DFT results

1. acetone adsorbed on bare cubic TaN(100), distorted, coverage 0.65 per nm², intact: r²SCAN+rVV10 (remark: the thin slab distorts; the surface is metastable, as it has a lower form) shortest bond from adsorbate C to surface Ta 2.29 Å, shortest bond from adsorbate O to surface Ta 1.91 Å, largest Δd(C-O) on adsorption 0.275 Å, largest change in C-C bond length on adsorption 0.012 Å, largest Δd(C-H) on adsorption 0.010 Å